α-alumina in R$\bar{3}$c, rhombohedral, iron interstitial (Fe$_{\mathrm{i}}$), charge +1, spin 3/2, about Ci symmetry, nucleus: Al with 6 O at 1.84 to 2.03 Å and 1 Fe at 2.19 Å, 2.19 Å from the atom with the most spin, mean of 2 alike by r²SCAN on HSE06 geometries -> ²⁷Al C$_{Q}$ -6.85 MHz, local spin population from Voronoi analysis -0.019 electrons